Simulation summary

Q: What does RPBE//PBE0-D3(BJ) give for the gas-phase reaction Al(C2H5)2I → Al(C2H5)2 + I (remark: not checked against measurements)?
A: The molar enthalpy of reaction at 298 K is 319.8 kJ mol⁻¹.

Q: What does HSE06+D3(BJ) give for an O vacancy in the near-interface region of amorphous HfO2 on a single WS2 layer (4.2 Å into the amorphous HfO2 from interface 1, at a site bonded to 3 Hf) (remark: one site in one model; one charge is only metastable; a lower structure may be missing; this method missed its lab check; includes rebonding)?
A: The vertical level above valence band of monolayer WS2 (charge +1 to +2) is 0.73 eV, the reorganization energy in the final charge state, q = +1 → +2 is 1.57 eV and the ΔQ (+2/+1) is 10.5 amu^½ Å.